Crystal  System  Theory  Remark  Result
gas-phase ligand exchange MoCp2Cl2 + AlCl3 → MoCpCl3 + AlCpCl2  -  transition-state theory with Eckart tunneling on PW6B95-D3(BJ)//ωB97X-D3(BJ)  not checked against measurements; one step's saddle wasn't found in DFT; needs a change of spin, so may be far slower; another path, which needs no crossing of spins, may set the rate; the pair may be trapped as a complex  log10 of the triplet-channel high-pressure limiting rate coefficient in cm³ molecule⁻¹ s⁻¹ at 100 °C -23.3; log10 of the triplet-channel high-pressure limiting rate coefficient in cm³ molecule⁻¹ s⁻¹ at 200 °C -21.5; log10 of the triplet-channel high-pressure limiting rate coefficient in cm³ molecule⁻¹ s⁻¹ at 300 °C -20.3; log10 of the triplet-channel high-pressure limiting rate coefficient in cm³ molecule⁻¹ s⁻¹ at 400 °C -19.4
gas-phase silylation Ni(dmap)2 + Si2H6 → Ni(SiH3)(dmap) + SiH3OCH(CH2N(CH3)2)(CH3)  dmap: 1-dimethylamino-2-propoxide  transition-state theory with Eckart tunneling on r²SCAN-D4//ωB97X-D3(BJ)  not checked against measurements; part of the path wasn't followed, so the barrier may be higher; needs a change of spin, so may be far slower; another path, which needs no crossing of spins, may set the rate  log10 of the triplet-channel high-pressure limiting rate coefficient in cm³ molecule⁻¹ s⁻¹ at 100 °C -19.5; log10 of the triplet-channel high-pressure limiting rate coefficient in cm³ molecule⁻¹ s⁻¹ at 200 °C -18.5; log10 of the triplet-channel high-pressure limiting rate coefficient in cm³ molecule⁻¹ s⁻¹ at 300 °C -17.9; log10 of the triplet-channel high-pressure limiting rate coefficient in cm³ molecule⁻¹ s⁻¹ at 400 °C -17.4
gas-phase abstraction Ru(Me-amd)2(CO)2 + CH3 → Ru(CH3NC(CH3)NCH2)(Me-amd)(CO)2 + CH4  Me-amd: N,N'-dimethylacetamidinate  transition-state theory with Eckart tunneling on r²SCAN-D4//ωB97X-D3(BJ)  not checked against measurements  log₁₀ of the second-order rate constant (cm³ molecule⁻¹ s⁻¹) in the infinite-pressure limit at 100 °C -14.8; log₁₀ of the second-order rate constant (cm³ molecule⁻¹ s⁻¹) in the infinite-pressure limit at 200 °C -14.5; log₁₀ of the second-order rate constant (cm³ molecule⁻¹ s⁻¹) in the infinite-pressure limit at 300 °C -14.3; log₁₀ of the second-order rate constant (cm³ molecule⁻¹ s⁻¹) in the infinite-pressure limit at 400 °C -14.1
the gas-phase protolysis GeH4 + H2O2 → GeH3OOH + H2  -  transition-state theory with Eckart tunneling on r²SCAN-D4//ωB97X-D3(BJ)  the same calculation in ωB97M-V missed its lab check on rates  log₁₀ of the second-order rate constant (cm³ molecule⁻¹ s⁻¹) in the infinite-pressure limit at 100 °C -33.7; log₁₀ of the second-order rate constant (cm³ molecule⁻¹ s⁻¹) in the infinite-pressure limit at 200 °C -29.3; log₁₀ of the second-order rate constant (cm³ molecule⁻¹ s⁻¹) in the infinite-pressure limit at 300 °C -26.3; log₁₀ of the second-order rate constant (cm³ molecule⁻¹ s⁻¹) in the infinite-pressure limit at 400 °C -24.2